Simulation summary

Ti2TaNb8 [C2/m], (110) surface, 8.6 Å film / HSE06 / calculated energy gap 0.0 eV
Cu₃Pd₃Cr, (0001) slab, thickness: approx. 11 Å, indexing: ordered cell / HISS (remark: not the ground state) / calculated energy gap 0.0 eV
Hf5CN4 [C2/m], (100) surface, 4.6 Å film / r2SCAN+SOC / calculated energy gap 0.0 eV
Bi2Sb2TeSe5, sheet / r²SCAN / calculated energy gap 0.9 eV